Computed values

| Crystal | Space group | Method | Degree of spin polarisation of a current flowing in the best direction [%] | Maximal altermagnetic spin-splitting energy [eV] | Average altermagnetic (AM) splitting of opposite-spin bands [eV] | Energy gain of the most stable altermagnetic configuration over the lowest non-altermagnetic one [meV per magnetic atom] |
|---|---|---|---|---|---|---|
| perovskite KCuF3 | I4/mcm | DFT-r2SCAN | 0.0 | 0.00 | 0.000 | -30.9 |